At the r2SCAN+rVV10 level, a full inhibitor layer of pentanenitrile (bound by BuCN → C5H8N* + ½ H2) on bare TiN(100) surface (1.78 nm² supercell, coverage of 2.8 molecules/nm²) shows a mean length of the C-Ti bonds to the surface of 2.38 Å, a mean length of the N-Ti bonds to the surface of 2.20 Å, a mean Bader charge of a molecule's largest adsorbed fragment of -0.65 e and a change in the cell's dipole moment from the uninhibited surface (positive if its positive end points outward) of -0.74 e Å.